Simulation summary

[RPBE] KSc2TaO6 (P4mm): harmonic mean of the directional hole effective masses = 1.822 m_e
[mBJ] Al4As3Sb (Amm2): harmonic mean of the directional hole effective masses = 0.281 m_e
[AM05] Y2AlInN4 (I-4m2): harmonic mean of the directional hole effective masses = 0.830 m_e
[PW91] K4SnTe4 (P-43m) (remark: doubtful): harmonic mean of the directional hole effective masses = 3.718 m_e
[LDA] Ge4S2SeTe (Pm), +3% biaxial strain in the (001) plane (remark: doubtful): harmonic mean of the directional hole effective masses = 0.298 m_e
[r²SCAN] Ga2Al2PAs3 (Cm): harmonic mean of the directional hole effective masses = 0.201 m_e
[LDA] GaAl4Sb5 (Cm), -1.2% biaxial strain in the (100) plane: harmonic mean of the directional hole effective masses = 0.132 m_e
[PBEsol] SrSnS3 (Pnma), +4.5% uniaxial strain along [100], other dimensions held: harmonic mean of the directional hole effective masses = 0.813 m_e, energy difference ΔE with respect to the unstrained lattice = 8.447 meV/atom, σ_uniaxial (tensile > 0) = 2.655 GPa
[PBE] cubic BaTiO3, +1.2% biaxial strain in the (001) plane (remark: doubtful): harmonic mean of the directional hole effective masses = 1.190 m_e
[PBE] SnZrN2 (Ima2): harmonic mean of the directional hole effective masses = 0.637 m_e
[GLLB-SC] B6N5Sb (R32): harmonic mean of the directional hole effective masses = 0.386 m_e
[revPBE] In5PS4Cl2 (Amm2): harmonic mean of the directional hole effective masses = 0.479 m_e
[SCAN] RbLiTa2O6 (Pmm2), -1% uniaxial strain along [100] (remark: doubtful): harmonic mean of the directional hole effective masses = 1.636 m_e
[PBEsol] γ-WO3 (remark: doubtful): harmonic mean of the directional hole effective masses = 1.848 m_e
[r²SCAN] cubic perovskite PbZrO3 (remark: doubtful): harmonic mean of the directional hole effective masses = 1.586 m_e
[PBE] HfZrSi2O8 (I-4), +2% uniaxial strain along [001], other dimensions held: harmonic mean of the directional hole effective masses = 1.547 m_e
[r2SCAN+D3(BJ)] demicheleite-(Cl) (BiSCl), at 6 GPa: harmonic mean of the directional hole effective masses = 0.529 m_e
[mBJ] Sr2InTaO6 (Fm-3m): harmonic mean of the directional hole effective masses = 1.520 m_e
[PBEsol] CaSrTi2O6 (P4/mmm) (remark: doubtful): harmonic mean of the directional hole effective masses = 1.107 m_e
[PBEsol] GaAl3O6 (Cm), +3.6% shear strain between [100] and [010]: harmonic mean of the directional hole effective masses = 4.059 m_e, energy difference ΔE with respect to the unstrained lattice = 4.445 meV/atom, stress in shear = 4.087 GPa
[PBE] ScIn2AlO6 (R3), +2% uniaxial strain along [0001] (remark: doubtful): harmonic mean of the directional hole effective masses = 2.066 m_e
[r²SCAN] SnSiO4 (P21), +2.4% uniaxial strain along [100]: harmonic mean of the directional hole effective masses = 4.474 m_e, energy difference ΔE with respect to the unstrained lattice = 0.484 meV/atom, σ_uniaxial (tensile > 0) = 0.716 GPa
[LDA] BiSeI (Pnma), +0.8% uniaxial strain along [010] (remark: doubtful): harmonic mean of the directional hole effective masses = 0.696 m_e
[LDA] Ga2S3 (P61), at 2 GPa: harmonic mean of the directional hole effective masses = 0.716 m_e
[PBE] GaAlO3 (R3c): harmonic mean of the directional hole effective masses = 1.512 m_e
[PBEsol] CsSrCl3 (Cmcm), +0.75% biaxial strain in the (100) plane: harmonic mean of the directional hole effective masses = 1.701 m_e, energy difference ΔE with respect to the unstrained lattice = 0.063 meV/atom, mean biaxial stress (tension positive) = 0.330 GPa
[LDA] YGe2SbSe5 (P3m1): harmonic mean of the directional hole effective masses = 0.812 m_e
[SCAN] defect chalcopyrite HgGa2S4: harmonic mean of the directional hole effective masses = 0.450 m_e
[SCAN] BaSnO3 (I4/m), on the lattice of BaTiO3: harmonic mean of the directional hole effective masses = 2.986 m_e
[GFN1-xTB (tight binding)] beta-Si3N4 (P63/m), +2% biaxial strain in the (10-10) plane, other dimensions held: harmonic mean of the directional hole effective masses = 1.722 m_e, energy difference ΔE with respect to the unstrained lattice = 12.55 meV/atom, mean biaxial stress (tension positive) = 8.506 GPa
[PBEsol] CsSrF3 (Pm-3m) (remark: doubtful): harmonic mean of the directional hole effective masses = 1.557 m_e
[PBE+D3(BJ)] Ga3AlO6 (R3), +3% biaxial strain in the (0001) plane: harmonic mean of the directional hole effective masses = 1.651 m_e